Computed values

HSE06 run on KPZn (P-6m2) finished: calculated least direct gap = 1.75 eV, calculated band gap with spin-orbit coupling = 1.64 eV
r2SCAN run on Zr4N3 (C2/m) finished: shear modulus = 111 GPa, Young's modulus = 283 GPa, Poisson ratio = 0.28, density = 6.97 g/cm³, hydrostatic bulk modulus = 209 GPa, universal anisotropy index = 0.05
r2SCAN run on AlTaZr2 (P4/mmm) finished: mean interband ε2 from 800 to 2500 nm = 28
r2SCAN run on F6KRb2Ru (C2/m) finished: effective density of valence states at 300 K = 3.1e+21 per cm³, distance to the next valence band of its spin = 0.00 eV, distance to the valence top of the other spin = 0.38 eV
r2SCAN run on AlGeO5Y (Pbam) finished: electron density of states mass = 0.51 m_e, effective density of conduction states at 300 K = 9e+18 per cm³, distance to the next conduction band = 0.46 eV, hole mass = 6.1 m_e, hole density of states mass = 12 m_e, effective density of valence states at 300 K = 1e+21 per cm³
r2SCAN run on MgPd6Zn5 (Cmmm) finished: mean Bader basin volume (Mg) = 5.2 Å³, mean Bader basin volume (Pd) = 17.8 Å³, mean Bader basin volume (Zn) = 11.6 Å³
r2SCAN+rVV10 run on C4H16In2N2S7Sb2 (C2/c) finished: electron mass (at 15° from c) = 1.1 m_e, electron mass (along b) = 1.9 m_e, electron mass (at 15° from the normal to the bc plane) = 3.6 m_e
r2SCAN run on HfO3Sr (Imma) finished: mean Bader charge (Sr) = 1.62 e, mean Bader charge (Hf) = 2.68 e, mean Bader charge (O) = -1.44 e